Simulation summary

Q: What does DFT-r2SCAN give for the 24 Zn atoms in amorphous InGaZnO4 (a-InGaZnO4) (defect-free, quenched sample 6) (remark: not checked against measurements; a learned potential made the glass)?
A: The mean initial-state Zn 1s binding-energy shift (of the 14 bonded to 4 O, relative to the mean of all) is 0.10 eV and the mean initial-state Zn 1s binding-energy shift (of the 10 bonded to 5 O, relative to the mean of all) is -0.15 eV.

Task: estimate the r2SCAN+rVV10 result for tetragonal (P42/nmc) HfO2 co-doped with 12.5 at.% La and 12.5 at.% Nb (cation basis) (stress-free, one quasi-random Hf24La4Nb4O64 cell) (remark: not checked against measurements).
Answer: shortest edge of the pseudocubic cell 5.135 Å, middle edge of the pseudocubic cell 5.144 Å and longest edge of the pseudocubic cell 5.216 Å

Q: What does RPBE ΔSCF on r2SCAN+rVV10 geometries give for a Ga atom (bonded to 2 C, and to 2 Ru and Al of the surface) of intact adsorbed GaEt3 on pristine RuAl (110) facet (coverage 1.00 per nm²) (remark: its lab check passed, but had no case like this; partly dissociated, with a bond stretched by over 18%; its calibration, in a metal, may not carry over; at best metastable, as a reacted form is lower)?
A: The core-level Ga 2p3/2 binding energy (from the Fermi level, calibrated to one measured line) is 1116.13 eV.

Task: estimate the r2SCAN+rVV10 result for the reaction O-H* + O-AlMe(OiPr)* → (O)2Al(OiPr)* + CH4 (later ligand exchange; following O-H* + AlMe2(OiPr) → O-AlMe(OiPr)* + CH4; the grafted Al is bonded to one O and one OH of the surface) on OH-terminated α-Al2O3(0001) with a bridging-OH coverage of 15.3 per nm² (1.37 nm² cell) (remark: not checked against measurements).
Answer: reaction energy (to the separated products) -0.50 eV, reaction energy (to the adsorbed products, before desorption) -0.72 eV and desorption energy of the gaseous product 0.22 eV